Simulation summary

crystal, space group, case, theory, remark, result
Ta, P42/mnm, "He interstitial (He_i), another low site, He next to 4 Ta, 1.83 Å from the nearest ideal Ta site", DFT (r2SCAN), -, Bader charge on He -0.20 e; V_Bader(He) 4.3 Å^3
IrAl intermetallic, Pm-3m, "vacancy-mediated migration of Sb, on Al's site, paired with a vacancy of Al", DFT (r2SCAN), -, Bader charge on Sb at the saddle point 0.84 e; μ(Sb) at the transition state 0 μ_B; saddle-point relaxation volume 9.4 Å^3; nearest antimony-iridium distance at the transition state 2.63 angstrom; nearest antimony-aluminum distance at the transition state 2.89 angstrom
interstitial C at the Σ5 (310)[001] symmetric tilt grain boundary in L12 Al3Sc, -, one solute atom per 1.06 nm², DFT-PBEsol, not checked against measurements, "change in Griffith work of interfacial separation per solute atom (Rice-Wang, negative if embrittling), solute at the energetically preferred site on either fracture surface -0.11 eV"
excess Ni atom in non-crystalline Si2N2O, -, "charge +1, Fermi level at mid-gap, mean over cells' lowest sites", DFT (r2SCAN), not checked against measurements; a learned potential made the glass; the guest binds to a flaw of the glass in some cells, incorporation energy with respect to bulk Ni 2.10 eV; incorporation energy relative to an isolated Ni atom -2.49 eV
unmodified molybdenum (110), -, "ordered monolayer of the alcohol C4H10O (R-OH → RO* + ½ H2, R = butyl), 3.58 molecules per nm², 1 per cell", r²SCAN+rVV10 on rev-vdW-DF2 geometries, this kind of calculation missed its lab check; such changes were mostly too negative, work-function modification Δϕ due to the coating -1.76 eV
Pca21-phase Hf0.5Zr0.5O2 doped with 3.12% Al and 3.12% Gd (cation-site basis) and containing 1.56% compensating O vacancies (O-site basis), -, "stress-free, one quasi-random Hf15Zr15AlGdO63 cell, single domain, axis 1 the long one and 3 along the polarization as counted from fluorite", r²SCAN+rVV10, not checked against measurements, "piezoelectric strain coefficient d33 -2.4 pm/V; piezoelectric strain coefficient d31 -3.0 pm/V; piezoelectric strain coefficient d32 -2.2 pm/V; piezoelectric strain coefficient d15 -2.3 pm/V; piezoelectric strain coefficient d24 9.5 pm/V; film piezoelectric modulus d33,f under substrate clamping, along c -3.98 pm/V"
a-InGaO (In:Ga = 2:1), -, "O atom (neighbours In at 2.02 Å (which has 4 O), In at 2.09 Å (5 O), In at 2.12 Å (4 O); 3.28 Å from the defect) at interstitial H (charge -1; as H on metal; nearest metals In at 1.8 Å, In at 2.0 Å, Ga at 2.7 Å, In at 3.5 Å and In at 3.6 Å)", HSE06 ΔSCF on r²SCAN geometries, "not checked against measurements; a learned potential made the glass; usually not the lowest form at this charge; includes a lasting rearrangement of the glass; without the cell's charged background, about 0.2 eV higher per unit of positive charge", O 1s XPS binding energy shift vs. the mean over O atoms in the defect-free film 0.58 eV
m-HfO2(-111) (clean), -, "reaction SiCl4 → SiCl3* + Cl* (dissociative adsorption), 1.31 nm² cell", rev-vdW-DF2//r²SCAN+rVV10, not checked against measurements, "pre-reaction adsorption energy, negative when bound -1.46 eV; energy change on going from the separated reactants to the product -2.21 eV; reaction energy relative to the separated reactants, product at the best site found -2.43 eV"